Simulation summary

An Ag dopant on a Cu site in TbCu4In (space group #216) (1 in 16) was studied in LDA+U, where its electronic DOS in a window of about ±0.4 eV centered on the Fermi energy equals 0.195 states/eV per atom, its spin polarization near the Fermi level equals -6.10 %, its M_tot per cell equals 24.08 μB and its maximum local spin moment equals 5.936 μB.

Sn substituting for Al (site 1 of 3) in Cu3GaAl2Se6 (space group C2) (1 in 8) was studied in GAM (remark: doubtful), where its M_tot per cell equals 0.334 μB and its maximum local spin moment equals 0.057 μB.

An As dopant on a Sb site in Ga2AlPSb2 (space group #8) (1 in 10) was studied in DFT-LDA, where its calculated widest gap in the density of states around E_F equals 0.639 eV and its calculated energy of the lowest unoccupied state relative to the highest occupied state equals 0.639 eV.

Within SCAN, a 2D sheet of Li2PdI6 (space group #162) (1 layer) (remark: doubtful: it includes the strain energy of another functional's geometry) is found to have an enthalpy of formation of -0.85 eV/atom.

Within vdW-DF3-opt2, a (10-11)-oriented Cu6Zn surface (space group #148) (4.2 Å film) is found to have an electronic DOS in a window of about ±0.2 eV centered on the Fermi energy of 0.329 states/eV per atom.

Within HSE06 hybrid DFT, a (010)-oriented Mo3CoNi2Si3 surface (space group #44) (6.1 Å film) (remark: doubtful: it includes the strain energy of another functional's geometry) is found to have a specific surface energy of 1.99 J m-2.

KTlCdSiS4 (space group #23) was studied in HSE06 hybrid DFT, where its calculated band gap E_g equals 3.82 eV.

Neutral H in an interstitial position in Y8P3S4 (space group #12) (30-atom cell) was studied in r2SCAN meta-GGA, where its largest displacement of a host atom equals 0.013 Å.

Within RS-DDH, ScCuSnS3 (space group P21/m) is found to have a calculated widest gap in the density of states around E_F of 1.470 eV and a calculated energy of the lowest unoccupied state relative to the highest occupied state of 1.470 eV.

Within r2SCAN meta-GGA, Mg2CdZnO4 (space group P3m1) is found to have an effective mass of electrons of 0.31 mₑ.

A (110) film of PbZrF6 (about 9 Å thick, with H for the outermost F) was studied in DFT (PBEsol), where its CBM depth below vacuum equals 3.12 eV.

Within rVV10, Al3GaS4F4 (space group P3m1) is found to have a volume of 19.3 A^3/atom.